| crystal | system | method | remark | result |
|---|---|---|---|---|
| bilayer of α-In2Se3-type Ga2S3 (fourfold side up) on α-In2Se3-type Ga2S3 (fourfold side down) sliding from AbBcA BaCcB to AbBcA CbAaC stacking | sites lettered from the bottom, anions in capitals | optB86b-vdW | not checked against measurements; sensitive to the choice of valence shells; a change to the β form may be easier than sliding | sliding barrier 15.72 meV per unit cell; sliding barrier per area 1.393 meV/Å² |
| bilayer of α-In2Se3 (fourfold side down) sliding from AbBcA BcCaB to AbBcA CaAbC stacking | sites lettered from the bottom, anions in capitals | optB86b-vdW | not checked against measurements; rough, as the gap is nearly or fully closed; a layer's own planes slip at some shifts, so it may keep its form only by symmetry; sensitive to the choice of valence shells; a change to the β form may be easier than sliding | sliding barrier (out of AbBcA BcCaB stacking) 29.45 meV per unit cell; sliding barrier per area (out of AbBcA BcCaB stacking) 2.076 meV/Å²; sliding barrier (out of AbBcA CaAbC stacking) 16.65 meV per unit cell |
| an antiparallel bilayer of HfS2 sliding from AbC AcB to AbC BaC stacking | under a vertical pressure of 4 GPa, sites lettered from the bottom, anions in capitals | rev-vdW-DF2 | not checked against measurements; sensitive to the choice of valence shells | sliding barrier 33.19 meV per unit cell; sliding barrier per area 2.929 meV/Å²; peak interlayer shear stress 703 MPa |
| an antiparallel bilayer of PtS2 sliding from AbC AcB to AbC BaC stacking | under a vertical pressure of 8 GPa, sites lettered from the bottom, anions in capitals | rev-vdW-DF2 | not checked against measurements; sensitive to the choice of valence shells | sliding barrier 82.65 meV per unit cell; sliding barrier per area 7.587 meV/Å²; peak interlayer shear stress 1832 MPa |
| R-stacked bilayer WS$_2$ sliding from the AbA BcB to the AbA CaC configuration | under a vertical pressure of 2 GPa, sites lettered from the bottom, anions in capitals | optB86b-vdW | not checked against measurements; sensitive to the choice of valence shells | sliding barrier 26.12 meV per unit cell; sliding barrier per area 3.005 meV/Å²; peak interlayer shear stress 828 MPa |
| pair of identically oriented H-MoTe$_2$ monolayers gliding over each other from AbA BcB to AbA CaC stacking | under a vertical pressure of 2 GPa, sites lettered from the bottom, anions in capitals | optB86b-vdW | not checked against measurements; sensitive to the choice of valence shells | sliding barrier 41.43 meV per unit cell; sliding barrier per area 3.865 meV/Å²; peak interlayer shear stress 960 MPa |
| an antiparallel bilayer of SnSe2 sliding from AbC AcB to AbC BaC stacking | under a vertical pressure of 2 GPa, sites lettered from the bottom, anions in capitals | optB86b-vdW | not checked against measurements; sensitive to the choice of valence shells | sliding barrier 49.23 meV per unit cell; sliding barrier per area 3.873 meV/Å²; peak interlayer shear stress 873 MPa |